Calculated properties

- hexagonal Fe3 Ge2 Pb1 (P-6m2, #187), constrained to the Fe3Sn2Pb lattice: r2SCAN lowest q = 0 optical phonon frequency ν_opt (minus sign if imaginary) 74.92 1/cm